Formula; System; Method; Result
gaseous SnCl4; name: tin tetrachloride; ωB97M-V//ωB97X-D3(BJ); "Cl 3p component of the MO hosting the attached electron after geometry relaxation of the anion 49 %; Sn 5s component of the MO hosting the attached electron after geometry relaxation of the anion 35 %; Sn 5p component of the MO hosting the attached electron after geometry relaxation of the anion 11 %; RMS radius of the excess-electron orbital in the relaxed anion 2.3 Å"
gaseous C2Cl4; name: tetrachloroethylene; ωB97M-V//ωB97X-D3(BJ); "Cl 3p component of the MO hosting the attached electron after geometry relaxation of the anion 49 %; C 2p component of the MO hosting the attached electron after geometry relaxation of the anion 32 %; C 2s component of the MO hosting the attached electron after geometry relaxation of the anion 13 %; excess-electron orbital weight outside the occupied free-atom shells (relaxed anion) 4 %; RMS radius of the excess-electron orbital in the relaxed anion 2.0 Å"